Calculated properties

Within G₀W₀@r²SCAN, H2InRb [#141] is found to have a least direct gap by G0W0 from r2SCAN of 1.38 eV and an excess of the least direct gap over the band gap by G0W0 from r2SCAN of 0.00 eV.
Within PBE, Cs4IBr3 [Pm-3m] is found to have a volume of 53 Å³/atom.